hexagonal TiMnGaC (P6₃mc, #186), neutral interstitial Ga, 32-atom cell by r2SCAN meta-GGA -> density of states within about 0.4 eV of the Fermi energy 0.517 states/eV per atom, spin polarisation in the vicinity of the Fermi level 16.04 %, highest spin magnetic moment among all atomic sites 2.739 Bohr magnetons
monoclinic VW₃Co₄Ge₄ (Pm, #6) by r2SCAN+rVV10 -> density of states within about 0.4 eV of the Fermi energy 0.662 states/eV per atom, mixing energy relative to VCoGe and WCoGe in the Pnma structure -7.998 meV per atom
orthorhombic Zr₆NbRh₅ (Immm, #71) by r2SCAN+SOC -> density of states within about 0.4 eV of the Fermi energy 0.725 states/eV per atom
orthorhombic RuNi₃Si₈ (Fmmm, #69), In replacing Si, 1 in 16 by HSEsol -> density of states within about 0.4 eV of the Fermi energy 0.192 states/eV per atom
tetragonal Ti₂InAl (P4/mmm, #123), Mo replacing Ti, 1 in 16 by WC -> density of states within about 0.4 eV of the Fermi energy 0.814 states/eV per atom
NbIr7 (Fm-3m) by OFR2 -> density of states within about 0.4 eV of the Fermi energy 0.758 states/eV per atom
tetragonal Zr₄AuIn₃ (P4/mmm, #123), neutral vacancy on the In sublattice (site 1 of 2), 32-atom cell by MS0 -> density of states within about 0.4 eV of the Fermi energy 0.704 states/eV per atom
triclinic Ta₂NbMo₃Co₁₅Pt₃ (P1, #1) by r2SCAN meta-GGA -> density of states within about 0.4 eV of the Fermi energy 0.640 states/eV per atom, spin polarisation in the vicinity of the Fermi level -11.33 %, highest spin magnetic moment among all atomic sites 1.186 Bohr magnetons
rhombohedral LaAg₂Zn (R3̄m, #166), neutral Ag antisite on the Zn site, 32-atom cell by DFT (PBEsol) -> density of states within about 0.4 eV of the Fermi energy 0.653 states/eV per atom
monoclinic ScHf₂ZrN₄ (P2/m, #10), neutral vacancy on the N sublattice (next to 3 Hf, 1 Sc and 2 Zr), 32-atom cell by SG4 -> density of states within about 0.4 eV of the Fermi energy 0.282 states/eV per atom
tetragonal ScMnAsO (P4/nmm, #129), Hf replacing Sc, 1 in 8 by r2SCAN meta-GGA -> density of states within about 0.4 eV of the Fermi energy 0.410 states/eV per atom, spin polarisation in the vicinity of the Fermi level -5.04 %, highest spin magnetic moment among all atomic sites 2.212 Bohr magnetons
Nb2B3 (Cmcm), Zr substituting for Nb (7-fold site), 25% Zr by r2SCAN meta-GGA -> density of states within about 0.4 eV of the Fermi energy 0.257 states/eV per atom
tetragonal Y₂Au₃AgGa₄ (P4̄m2, #115) by r2SCAN meta-GGA -> density of states within about 0.4 eV of the Fermi energy 0.428 states/eV per atom
tetragonal Ca₂Ag₄ZnAl₃ (P4̄m2, #115), neutral interstitial O atom, 30-atom cell by DFT-LDA -> density of states within about 0.4 eV of the Fermi energy 0.442 states/eV per atom
Heusler Co₂FeSi, Ru replacing Co, 1 in 16 by r2SCAN meta-GGA -> density of states within about 0.4 eV of the Fermi energy 0.331 states/eV per atom, spin polarisation in the vicinity of the Fermi level -14.63 %, highest spin magnetic moment among all atomic sites 3.107 Bohr magnetons
filled β-Mn-type Mo₃Ni₂N, C replacing N, 1 in 4 by DFT-LDA (remark: doubtful: the average over energy may be far from the value at the Fermi level itself, and can even change the other way) -> density of states within about 0.4 eV of the Fermi energy 0.697 states/eV per atom
hexagonal ZrTa₂NbN₄ (P6̄m2, #187), neutral interstitial H atom, 32-atom cell by HSE06 hybrid DFT -> density of states within about 0.4 eV of the Fermi energy 0.177 states/eV per atom
Hf3Ru4Ge (Pmmm), As substituting for Ge, 1 in 4 by optB88-vdW -> density of states within about 0.4 eV of the Fermi energy 0.332 states/eV per atom
orthorhombic V₃Pd₄ (Cmmm, #65), Zn replacing Pd (15-fold site), 1 in 16 by r2SCAN meta-GGA -> density of states within about 0.4 eV of the Fermi energy 0.805 states/eV per atom
TiWPt2Si4 (P4/mmm), Ta substituting for Ti, 1 in 4 by HSE06 hybrid DFT -> density of states within about 0.4 eV of the Fermi energy 0.340 states/eV per atom
cubic PtAg₃ (Pm3̄m, #221) by r2SCAN+SOC (remark: doubtful) -> density of states within about 0.4 eV of the Fermi energy 0.291 states/eV per atom
cubic Mo₁₅Co (Pm3̄m, #221) by DFT (PBEsol) -> density of states within about 0.4 eV of the Fermi energy 0.820 states/eV per atom, spin polarisation in the vicinity of the Fermi level -4.01 %, highest spin magnetic moment among all atomic sites 1.263 Bohr magnetons
cubic LiIrGa₂ (Fm3̄m, #225) by vdW-DF-C09 -> density of states within about 0.4 eV of the Fermi energy 0.405 states/eV per atom
Nb2WS5Se (Cm), neutral W vacancy, 36-atom cell by GFN1-xTB (tight binding) -> density of states within about 0.4 eV of the Fermi energy 0.847 states/eV per atom